DFT results

* Br6CeI2 (C2/c): r2SCAN+rVV10 cell volume per atom 38 Å³/atom
* Ba2Mg12Al7 (P-3): r2SCAN cell volume per atom 25 Å³/atom
* C7H18N2 (Cmc21): r2SCAN+rVV10 cell volume per atom 7 Å³/atom
* Y2ScIr4Ga3 (P-4m2): r2SCAN cell volume per atom 19 Å³/atom